Within DFT-r2SCAN, a Cd_Al center in purple plague (gold dialuminide) (Fm-3m, no. 225) (1-in-16 replacement) is found to have a lattice constant a of 6.041 Å, a mean distance from the doped site to its 4 nearest neighbours of 2.718 Å and a change in volume per atom of 1.741 %.
A Cu_Si center in CdI2-type silicon(IV) sulfide (1-in-9 replacement) was studied in PET-OMat-S+D3(BJ) (machine-learned potential), where its substitution energy equals 2.6 eV.
Within DFT-r2SCAN, a Sc_Ca center in ordered Sr₀.₅Ca₀.₅RhGe (P4mm, no. 99) (1-in-4 replacement) is found to have a substitution energy of -0.1 eV.
Within SG4, a P_As center (3-fold site) in MoNiAs (molybdenum nickel arsenide) (P-62m, no. 189) (1-in-9 replacement) (remark: doubtful: it includes the strain energy of another functional's geometry) is found to have a substitution energy of -1.1 eV.
ordered Cs₁.₅Rb₀.₅CdSnTe₄ (P222, no. 16) was studied in DFT-HSE06, where its formation energy equals -0.8 eV/atom.
Within PET-OMat-S (machine-learned potential), a Se_Te center (site 2 of 4) in Pb₅SnTe₆ (lead tin telluride) (P2/m, no. 10) (1-in-12 replacement) is found to have a substitution energy of -0.2 eV.
Within DFT (LDA), a Pb_In center in InGa₅S₆ (indium gallium sulfide) (P3m1, no. 156) (1-in-4 replacement) (remark: doubtful: the moment doesn't fit the electron count, so bands are partly filled on this k-mesh) is found to have a net spin moment of the cell of 0.556 μB and a largest spin moment on one atom of 0.093 μB.
Within DFT-r2SCAN, an Au_Ni center (site 2 of 3) in Mn-Fe-Pt-Ni compound Mn₂Fe₃Pt₂Ni₃ (P4mm, no. 99) (with 16.7% gold) (remark: not the ground state) is found to have a density of states within about 0.4 eV of the Fermi level of 0.647 states/eV per atom, a spin polarisation near the Fermi level of -52.34 %, a net spin moment of the cell of 39.54 μB and a largest spin moment on one atom of 4.068 μB.